Calculated properties

a-HfO₂ with an OH site density of 6.7 sites/nm², ZrCl4 adsorbed on a full inhibitor layer of aniline (bound by aniline + OH* → C6H6N* + H2O; 4.2 per nm²), surface cell area 1.19 nm² | transition-state theory on ωB97M-V//r²SCAN+rVV10 (remark: not checked against measurements; one patch of a glass that a learned potential made; with estimated vibrations) | Arrhenius activation energy of molecular desorption at 250 °C: 0.73 eV | log10 of the molecular desorption rate constant in s⁻¹ at 150 °C: 10.1 | log10 of the molecular desorption rate constant in s⁻¹ at 250 °C: 11.8 | log10 of the molecular desorption rate constant in s⁻¹ at 350 °C: 12.9
amorphous SiO2 with 4.1 OH per nm², bis(ethylcyclopentadienyl)ruthenium adsorbed on a full inhibitor layer of (dimethylamino)dimethyl(octyl)silane (bound by SiMe2(nOct)(NMe2) + H* → SiC10H23* + C2H7N; 2.8 per nm²), less one molecule per cell,, 1.45 nm² cell | transition-state theory on ωB97M-V//r²SCAN+rVV10 (remark: not checked against measurements; a better pose may have been missed; one patch of a glass that a learned potential made; the reference layer relaxed to a lower form; the slab has a lower form; with estimated vibrations) | Arrhenius activation energy of molecular desorption at 250 °C: 0.87 eV | log10 of the molecular desorption rate constant in s⁻¹ at 150 °C: 7.8 | log10 of the molecular desorption rate constant in s⁻¹ at 250 °C: 9.9 | log10 of the molecular desorption rate constant in s⁻¹ at 350 °C: 11.2
bare Ru(0001), tris(acetylacetonato)ruthenium adsorbed on a full inhibitor layer of (dimethylamino)trimethylsilane (bound by SiMe3(NMe2) → SiC5H14N* + ½ H2; 1.9 per nm²), less one molecule per cell,, 1.57 nm² cell | transition-state theory on r²SCAN+rVV10 (remark: not checked against measurements; with estimated vibrations) | Arrhenius activation energy of molecular desorption at 250 °C: 1.55 eV | log10 of the prefactor of molecular desorption in s⁻¹ at 250 °C: 24.1 | log10 of the molecular desorption rate constant in s⁻¹ at 150 °C: 5.6 | log10 of the molecular desorption rate constant in s⁻¹ at 250 °C: 9.1 | log10 of the molecular desorption rate constant in s⁻¹ at 350 °C: 11.5
bare TiN(100), RuO4 adsorbed on a full inhibitor layer of octylphosphonic acid (bound by OctPO3H2 → PC8H18O3* + ½ H2; 5.0 per nm²), less one molecule per cell,, 1.78 nm² cell | transition-state theory on optB88-vdW//r²SCAN+rVV10 (remark: not checked against measurements; its electronic state is in doubt; with estimated vibrations) | Arrhenius activation energy of molecular desorption at 250 °C: 4.42 eV | log10 of the molecular desorption rate constant in s⁻¹ at 150 °C: -34.9 | log10 of the molecular desorption rate constant in s⁻¹ at 250 °C: -24.8 | log10 of the molecular desorption rate constant in s⁻¹ at 350 °C: -18.0
clean W(110), dicarbonyl(methylcyclopentadienyl)(nitrosyl)molybdenum adsorbed on a full inhibitor layer of aniline (bound by aniline → C6H6N* + ½ H2; 2.7 per nm²), surface cell area 1.48 nm² | transition-state theory on r²SCAN+rVV10 (remark: not checked against measurements; with estimated vibrations) | Arrhenius activation energy of molecular desorption at 250 °C: 0.78 eV | log10 of the prefactor of molecular desorption in s⁻¹ at 250 °C: 17.9 | log10 of the molecular desorption rate constant in s⁻¹ at 150 °C: 8.6 | log10 of the molecular desorption rate constant in s⁻¹ at 250 °C: 10.4 | log10 of the molecular desorption rate constant in s⁻¹ at 350 °C: 11.6